DFT results

MgCdSSe (Pm) by hybrid DFT (HSE06) => calculated direct gap E$_{g}$,dir 2.523 eV
CrSc$_{2}$H$_{6}$ (Fm$\bar{3}$m, #225) by HISS => calculated direct gap E$_{g}$,dir 1.845 eV